First-principles data

[HSE06 hybrid DFT] CdI₂, S atom occupying an I lattice site in a sheet, in-plane strain εxx = εyy = +1%, 4.17% S: electron affinity = 5.8 eV
[DFT (PBE)] β-SiC, neutral C-on-Si antisite, in the carbon-rich limit, using a cell of 54 atoms: formation energy = 3.1 eV
[DFT (PBEsol)] Pd₃TaTi₂Ge₃ [Amm2, orthorhombic]: lattice constant a = 3.736 Å, lattice constant b = 11.27 Å, lattice constant c = 6.552 Å, density = 9.794 g/cm³, mean distance to the nearest neighbour = 2.539 Å, mean distance from Pd to its 4 nearest neighbours = 2.488 Å
[MACE-MPA-0 (machine-learned potential)] NbTaHfC₃ [P3m1, trigonal]: shear modulus (Hill average) = 208.6 GPa, Young's modulus (Hill average) = 517.1 GPa, elastic constant C11 = 593.5 GPa, elastic constant C12 = 181.8 GPa, elastic constant C13 = 209.6 GPa, elastic constant C33 = 590.9 GPa
[DFT (PBEsol)] (110)-oriented Pt₂CoFe surface [Pmmm, orthorhombic], thickness t = 6.6 Å (remark: doubtful: it includes the strain energy of another functional's geometry): surface energy = 2.1 J/m²
[DFT-LDA] Mg₂SiGeO₆ [R3, rhombohedral]: transverse speed of sound in a polycrystal = 5.158 km/s, elastic Debye temperature = 818.5 K
[DFT (PBEsol)] (11-20)-oriented CuLiClBr surface [P3m1, trigonal], thickness t = 11.6 Å: computed smallest direct gap = 2.313 eV
[r2SCAN meta-GGA] AgHf₂ [I4/mmm, tetragonal]: density of states within about 0.2 eV of the Fermi level = 0.354 states/eV per atom, mean Fermi velocity = 5.052 10⁵ m/s
[DFT (PBEsol)] Bi₂O₂Se [I4/mmm, tetragonal]: computed band gap = 0.4 eV
[revTPSS] ZnCaMg₄Cl₁₂, atomically thin sheet: ionization potential = 8.2 eV
[DFT (PBE)] Ta₂LiNaO₆ [R3, rhombohedral], neutral Ta-on-Li antisite, 40-site supercell (remark: doubtful: the moment doesn't fit the electron count, so bands are partly filled on this k-mesh): computed widest gap near the Fermi level = 2.693 eV, computed gap between filled and empty levels = 0.000 eV
[rVV10] ordered W₀.₅Mo₀.₅Te₂ [P2₁/m, monoclinic], Sb atom occupying a W lattice site, 1/4 substitution: substitution energy = 1.6 eV
[DFT (PBE)] (100)-oriented Al₆Co surface [C2/m, monoclinic], thickness t = 8.6 Å: surface energy = 0.9 J/m²
[PET-OMat-S (machine-learned potential)] Sn₂Pb₃Se₄S [Cm, monoclinic]: volume = 29 Å³ per atom
[DFT (PBEsol)] (110)-oriented L21 InCu₂Lu surface, thickness t = 4.6 Å: surface energy = 1.4 J/m²
[LAK] (100)-oriented Hg₂MgTe₃ surface [I-4m2, tetragonal], thickness t = 9.2 Å: ionization potential = 5.3 eV